| Compound | Case | Method | Remark | Shortest nonbonded S···Ti distance between adsorbate S and surface Ti [Å] | Largest Δd(S-H) on adsorption [Å] |
|---|---|---|---|---|---|
| H₂S adsorbed on fluorinated anatase TiO₂(101), with 5.2 terminal F and 5.2 bridging F per nm² | 0.86 intact molecules per nm² | r2SCAN+rVV10 | the gap nearly closes, so it's sensitive to the cell and method | 4.14 | 0.001 |